First-principles data

formula & symmetry & system & theory & theoretical E_g [eV] \\
\hline
LaAlSi & P-6m2 & on the lattice of LaAlGe & r2SCAN & 0.00 \\